DFT results

Compound & Space group & Method & Remark & Bulk over shear modulus & Longitudinal sound speed [km/s] & Transverse sound speed [km/s] & Mean sound speed [km/s] & Debye temperature [K] & Minimum lattice thermal conductivity [W/(m K)] \\
\hline
As2 Hf3 Sb2 Ti1 & #156 & r2SCAN & metallic, and in good metals electrons carry most of the heat & 1.83 & 4.59 & 2.58 & 2.87 & 310 & 0.71 \\
Ge1 In4 S8 Sn1 & #160 & r²SCAN+rVV10 & metallic, and in good metals electrons carry most of the heat & 9.25 & 3.96 & 1.22 & 1.39 & 143 & 0.43 \\
Ag1 Au5 Ga2 & #71 & r2SCAN & metallic, and in good metals electrons carry most of the heat & 5.87 & 3.10 & 1.15 & 1.31 & 150 & 0.45 \\
Au1 Pd4 Zn5 & #123 & r2SCAN & metallic, and in good metals electrons carry most of the heat & 3.34 & 4.42 & 2.04 & 2.30 & 283 & 0.80 \\
B4 Mg1 Ni1 & #65 & r2SCAN & metallic, and in good metals electrons carry most of the heat & 1.63 & 9.32 & 5.41 & 6.01 & 872 & 2.7 \\
Hf4Ge2CN & P-3m1 & r2SCAN & metallic, and in good metals electrons carry most of the heat & 1.75 & 5.06 & 2.88 & 3.20 & 382 & 0.97 \\
I3 Mn2 O5 Sb3 & #2 & r²SCAN+U+rVV10 & - & 1.96 & 2.60 & 1.43 & 1.60 & 167 & 0.38 \\
Au2 Ir1 Zn6 & #12 & r2SCAN & metallic, and in good metals electrons carry most of the heat & 3.19 & 4.05 & 1.90 & 2.14 & 261 & 0.73 \\